{"formula": "intermetallic HfPtAu", "sg": "I4mm", "xc": "r2SCAN", "colour CIELAB (L*)": 68, "colour CIELAB (a*)": -2, "colour CIELAB (b*)": -8, "colour CIELAB (C*)": 8}
{"formula": "Pd₃RhTe₂ (palladium rhodium telluride)", "sg": "Ibam", "xc": "r2SCAN", "states at Fermi level with spin-orbit coupling [per eV per atom]": 0.74}